Simulation summary

Q: What does r2SCANh give for Ca₁₆MnSn₁₅O₄₈ (space group No. 2) (remark: the magnetic order is undecided)?
A: The maximum local moment m_max is 2.64 Bohr magnetons and the μ_0M is 0.04 T.

Q: What does r2SCAN meta-GGA give for CaMn3Al9 (space group C2/m)?
A: The average volume per atom is 16 Å3/atom.

Task: estimate the r2SCAN meta-GGA result for AgMg2AlS4 (space group Pmn21).
Answer: calculated VBM–CBM gap 3.2 eV

Q: What does r2SCAN meta-GGA give for LaYO₂(O₂) (space group No. 11)?
A: The net magnetic moment μ is 0.0 μB per atom.

Q: What does r2SCAN meta-GGA give for wurtzite gallium monophosphide?
A: The net magnetic moment μ is 0.0 μB per atom.

Q: What does derived from HSE06, and from the study of doping limits (r2SCAN, against HSE06's band edges) give for CuPS (space group No. 62)?
A: The energy span from the hole-doping limit to the electron-doping limit is 2.28 eV.

Task: estimate the r2SCAN meta-GGA result for ZrAgCd (space group No. 194).
Answer: mass per unit volume 8.80 g/cc, signed distance to the hull of all other phases (positive above) -1 meV/atom, atomization energy per atom 3.33 eV/atom and DOS at the Fermi level 0.46 per eV per atom

Task: estimate the r2SCAN+D4 result for TiSeS(001) surface (space group No. 11).
Answer: surface energy per unit area 0.1 J/m2

Q: What does DFT (PBEsol) give for LaIrAs (space group No. 109)?
A: The mass per unit volume is 10.43 g/cc, the signed distance to the hull of all other phases (positive above) is 18 meV/atom and the DOS at the Fermi level is 0.56 per eV per atom.

Task: estimate the r2SCAN meta-GGA result for WGeAs (space group C2/m).
Answer: net magnetic moment μ 0.0 μB per atom

Task: estimate the DFT (PBEsol) result for SrCaCrNbO₆ (space group No. 7).
Answer: formation enthalpy -2.8 eV/atom

Q: What does r2SCAN meta-GGA give for NaCaYCdF₈ (space group No. 119)?
A: The calculated VBM–CBM gap is 6.0 eV.